Simulation summary

- rutile SnO2 (P42/mnm), Cr on Sn's site, neutral, 2 unpaired electrons: DFT (PBEsol) (remark: sensitive to a small gap between the defect's levels) Cr–O stretching force constant for the 2 nearest O neighbors 1.7 eV/Å², Cr–O stretching force constant for the 3rd to 6th nearest O atoms 3.2 eV/Å²